First-principles data

MnCoPt2Ni2 (P2/m), (0 0 1) surface plane, 12.7 Å thick by PBEsol+DMFT => largest paramagnetic-state d-shell local moment at long times 3.793 Bohr magnetons, largest equal-time local magnetic moment of any d shell 3.912 Bohr magnetons
MgCrO4 (magnesium chromate(VI)) (C2/m), neutral missing oxygen atom (V_O) (site 2 of 5), supercell size: 24 atoms by PBEsol+DMFT => largest paramagnetic-state d-shell local moment at long times 2.055 Bohr magnetons, largest equal-time local magnetic moment of any d shell 2.443 Bohr magnetons
VMo2TaS8 (P3m1), neutral missing sulfur atom (Va_S) (site 6 of 8), supercell size: 36 atoms by PBEsol+DMFT => largest paramagnetic-state d-shell local moment at long times 0.525 Bohr magnetons, largest equal-time local magnetic moment of any d shell 1.824 Bohr magnetons
VMoO5 (P4/n) by PBEsol+DMFT => largest paramagnetic-state d-shell local moment at long times 0.946 Bohr magnetons, largest equal-time local magnetic moment of any d shell 1.610 Bohr magnetons
CaMn4Al8 (I4/mmm), Ni substituting for Mn, 12.5% Ni by PBEsol+DMFT => largest paramagnetic-state d-shell local moment at long times 2.332 Bohr magnetons, largest equal-time local magnetic moment of any d shell 2.817 Bohr magnetons
NiSiP2 (P3m1) by PBEsol+DMFT => largest paramagnetic-state d-shell local moment at long times 0.069 Bohr magnetons, largest equal-time local magnetic moment of any d shell 1.012 Bohr magnetons
SrNi6P2 (P4/mmm) by PBEsol+DMFT => largest paramagnetic-state d-shell local moment at long times 0.445 Bohr magnetons, largest equal-time local magnetic moment of any d shell 1.047 Bohr magnetons
CuCo2Sn2 (Pmma) by PBEsol+DMFT => largest paramagnetic-state d-shell local moment at long times 0.270 Bohr magnetons, largest equal-time local magnetic moment of any d shell 1.377 Bohr magnetons
WMo2VSe8 (P3m1), molybdenum-site tantalum (Ta_Mo) (site 2 of 2), substitution level 1/6 by PBEsol+DMFT => largest paramagnetic-state d-shell local moment at long times 0.591 Bohr magnetons, largest equal-time local magnetic moment of any d shell 1.878 Bohr magnetons
Zr6MnBi2 (P-62m) by PBEsol+DMFT => largest paramagnetic-state d-shell local moment at long times 0.703 Bohr magnetons, largest equal-time local magnetic moment of any d shell 2.111 Bohr magnetons, quasiparticle mass enhancement factor m*/mb 1.202
wurtzite magnesium telluride (P63mc), magnesium-site iron (Fe_Mg), substitution level 1/24 by PBEsol+DMFT => largest paramagnetic-state d-shell local moment at long times 3.870 Bohr magnetons, largest equal-time local magnetic moment of any d shell 3.892 Bohr magnetons
MgSc3Fe8 (R3m) by PBEsol+DMFT => largest paramagnetic-state d-shell local moment at long times 1.000 Bohr magnetons, largest equal-time local magnetic moment of any d shell 2.004 Bohr magnetons
Co2Zn2Ga (P4/mbm), (100) surface, 5.9 Å film by PBEsol+DMFT => largest paramagnetic-state d-shell local moment at long times 0.950 Bohr magnetons, largest equal-time local magnetic moment of any d shell 1.556 Bohr magnetons, quasiparticle mass enhancement factor m*/mb 2.359
C54-titanium disilicide, titanium-site lithium (Li_Ti), Li doping level: 25% by PBEsol+DMFT => largest paramagnetic-state d-shell local moment at long times 0.080 Bohr magnetons, largest equal-time local magnetic moment of any d shell 1.647 Bohr magnetons
Cu6CrO8 (Fm-3m) by PBEsol+DMFT => largest paramagnetic-state d-shell local moment at long times 2.075 Bohr magnetons, largest equal-time local magnetic moment of any d shell 2.327 Bohr magnetons
TaMo3Ge4Si4 (Pm) by PBEsol+DMFT => largest paramagnetic-state d-shell local moment at long times 0.070 Bohr magnetons, largest equal-time local magnetic moment of any d shell 1.724 Bohr magnetons